Computed values

Al-site Cr (Cr_{Al}) in Ga3AlP4 [P-43m] (alloy with ordered site occupancies) was studied in HSE06, where its distance from the Cr atom to its nearest neighbour, P (charge -2) equals 2.40 Å and its displacement of the Cr atom from the lattice site (charge -2) equals 0.00 Å.